First-principles data

When a neutral V_{Bi} center in BiAsS₃ (space group Pna2₁) (Bi-rich chemical potentials) is calculated with DFT-r2SCAN, the defect formation energy is 2.5 eV.

We ran r2SCAN+U on a neutral V_{Ni} center in NiAsO₃ (space group P3̄1m) (Ni-rich chemical potentials) and found that its defect formation energy is 5.3 eV.

When a neutral Vac_{Mn} center in MnVO₄ (space group C2/c) (Mn-rich chemical potentials) is calculated with r2SCAN+U, the defect formation energy is 6.9 eV.

We ran DFT-r2SCAN on a neutral V_{Ca} center in CaIrZn₃ (space group P4/nmm) (Ca-rich chemical potentials) and found that its defect formation energy is 3.2 eV.

When a neutral V_{Zn} center in Mg₂CdZnS₄ (space group I4̄2m) (Zn-rich chemical potentials) is calculated with r2SCAN+rVV10, the defect formation energy is 4.9 eV.

When a neutral V_{Pd} center in NaPd₃Sn₂ (space group P6mm) (Pd-rich chemical potentials) is calculated with DFT-r2SCAN, the defect formation energy is 1.1 eV.

We ran DFT-r2SCAN on a neutral O vacancy in Hf2ZrO (space group Cc) (O-rich) and found that its defect formation energy is 5.8 eV.

We ran r2SCAN+rVV10 on a neutral Te vacancy in Ag2InGaTe4 (space group I-4) (Te-rich) and found that its defect formation energy is 2.2 eV.

We ran DFT-r2SCAN on a neutral Cu vacancy in CuPdS2 (space group P42/mmc) (Cu-rich) and found that its defect formation energy is 1.8 eV.

We ran DFT-r2SCAN on a neutral Pt vacancy in Ca3Pt2Ge3 (space group Cmcm) (Pt-rich) and found that its defect formation energy is 2.6 eV.

When a neutral V_{Ni} center in Cu3Au-type NiPt₃ (Ni-rich chemical potentials) is calculated with DFT-r2SCAN, the defect formation energy is 0.8 eV.

When a neutral Vac_{O} center in lithium vanadyl arsenate (LiVO(AsO₄)) (space group Pnma) (O-rich chemical potentials) is calculated with r2SCAN+U, the defect formation energy is 2.8 eV.

When a neutral V_{O} center in CuAsO₄ (space group C2/c) (O-rich chemical potentials) is calculated with DFT-r2SCAN, the defect formation energy is 1.2 eV.

When a neutral V_{N} center in Y₃InN₂ (space group P6₃/mmc) (N-rich chemical potentials) is calculated with DFT-r2SCAN, the defect formation energy is 4.6 eV.

When a neutral O vacancy in BiFeO (space group P2/c) (O-rich) is calculated with r2SCAN+rVV10, the defect formation energy is 3.8 eV.

We ran DFT-r2SCAN on a neutral V_{Ca} center in Ca₃HoPd₄ (space group Im3̄m) (Ca-rich chemical potentials) and found that its defect formation energy is 2.4 eV.

We ran r2SCAN+rVV10 on a neutral V_{Ag} center in Ag₂Al₂Te₃S (space group C2) (Ag-rich chemical potentials) and found that its defect formation energy is 0.7 eV.

We ran DFT-r2SCAN on a neutral V_{N} center in SmTaN₂ (space group Pnma) (N-rich chemical potentials) and found that its defect formation energy is 3.3 eV.

We ran DFT-r2SCAN on a neutral V_{O} center in PtSnO₄ (space group P2/m) (O-rich chemical potentials) and found that its defect formation energy is 3.1 eV.

When a neutral V_{O} center in Ni₄Nb₂O₉ (space group Pbcn) (O-rich chemical potentials) is calculated with r2SCAN+U+rVV10, the defect formation energy is 5.3 eV.

We ran DFT-r2SCAN on a neutral V_{N} center in LiMgBN₂ (space group I4̄m2) (N-rich chemical potentials) and found that its defect formation energy is 4.7 eV.

When a neutral Fe vacancy in Fe3BO6 (space group Pnma) (Fe-rich) is calculated with r2SCAN+U, the defect formation energy is 7.4 eV.

We ran DFT-r2SCAN on a neutral V_{N} center in NaTaN₂ (space group I4̄2d) (N-rich chemical potentials) and found that its defect formation energy is 4.1 eV.

We ran DFT-r2SCAN on a neutral Se vacancy in CsDySe2 (space group R-3m) (Se-rich) and found that its defect formation energy is 4.9 eV.